Task: estimate the PET-OMat-S (machine-learned potential) result for Pd substituting for Ni (site 1 of 2) in HfTaNi6 (P-6m2) (1 in 18).
Answer: substitution energy -0.06 eV

Q: What does r2SCAN give for Sr4Li4CuAg3O8 (Pm) (remark: doubtful: the cell and its end members may not have kept one structure)?
A: The enthalpy of mixing ΔH_mix from the P-4m2 end members SrLiCuO2 and SrLiAgO2 is -6.558 meV atom⁻¹.

Q: What does HSE06 give for barium copper chromium telluride (BaCuCrTe3) (P21/m)?
A: The largest single-site spin moment (m_max) is 3.467 μB.

Task: estimate the HSE06 result for the (110) surface of Ag2SnTiS4 (Pmn21) (10.5 Å film).
Answer: calculated smallest direct gap 2.317 eV

Q: What does r2SCAN give for Cu substituting for Cd (site 1 of 6) in Cd2SSe (Pm) (1 in 12) (remark: doubtful: the moment doesn't fit the electron count, so bands are partly filled on this k-mesh)?
A: The total spin magnetic moment of the cell is 0.827 μB and the largest single-site spin moment (m_max) is 0.292 μB.

Q: What does PBEsol give for a tantalum substitutional on hafnium (TaHf) (site 2 of 2) in hafnium gallium tin nitride (Hf4GaSnN2) (P-6m2) (substitution level 1/16)?
A: The substitution energy is 1.05 eV.

Task: estimate the PBEsol result for a (010)-oriented surface of intermetallic BaPd2Al5 (Immm) (thickness t = 14.6 Å).
Answer: surface energy 1.27 J/m^2

Task: estimate the r2SCAN+rVV10 result for a sheet of PdSeO3 (C2/m) (3 layers).
Answer: effective mass of electrons 1.16 mₑ

Q: What does r2SCAN give for iron at a substitutional site (FeAg) in hcp Ag (P63/mmc) (substitution level 1/36)?
A: The mean density of states in a window of roughly ±0.4 eV centred on EF is 0.316 states/eV per atom, the spin polarisation in the vicinity of the Fermi level is -17.62 % and the largest single-site spin moment (m_max) is 3.418 μB.

Q: What does PBEsol+DMFT give for strontium iron niobium oxide (Sr2FeNbO6) (P21/c) (remark: not the ground state)?
A: The largest screened d-shell local moment in the paramagnetic phase is 4.676 μB and the largest unscreened (instantaneous) d-shell local moment is 4.706 μB.

Task: estimate the optPBE-vdW result for the (010) surface of Ag5In2Sn2 (P-1) (10.1 Å film).
Answer: E_vac − EF 4.21 eV

Q: What does HSE12s give for a (010)-oriented surface of silver cadmium indium selenide (AgCdInSe3) (Cm) (thickness t = 6.4 Å)?
A: The ionization potential (IP) is 6.11 eV.